Li2HgSiSe2Te2 (space group #42) / HSE06 / lattice parameter along the a axis 8.362 Å / lattice constant b 8.648 Å / lattice parameter c 12.02 Å / ρ_calc 5.009 g/cm^3 / mean nearest-neighbor separation 2.464 Å / smallest first-neighbour distance of mercury 2.784 Å